compound; symmetry; system; theory; remark; result
pristine GaN(10-10); -; "surface Ga atom (bonded to 3 N, and to Cl of the adsorbate; 0.1 Å below the adsorbate-free surface's top heavy atom; one of 2 alike) beside intact adsorbed TiCl4, surface coverage 1.01 nm⁻²"; PBEsol ΔSCF on r2SCAN+rVV10 geometries; "its lab check passed, but had no case like this; partly dissociated, with a bond stretched by over 18%; its calibration, in a metal, may not carry over"; BE(Ga 2p3/2) relative to E_vac of the surface prior to adsorption (single-line experimental calibration) 1122.39 eV
monoclinic ZrO2; P21/c; N on O's site next to N on O's site, charge -1, spin 1/2, on the O site with 4 Zr at a mean 2.21 Å and the O site with 4 Zr at a mean 2.21 Å, about Ci symmetry, nucleus: Zr with 6 O at 2.05 to 2.30 Å and 1 N at 2.18 Å, 2.18 Å from the atom with the most spin, mean of 2 alike; DD-PBE0 on HSE06 geometries; "this charge is never the stable one; the isotropic part lacks core polarization"; ⁹¹Zr anisotropic hyperfine coupling constant b (A∥ = a + 2b) -2.67 MHz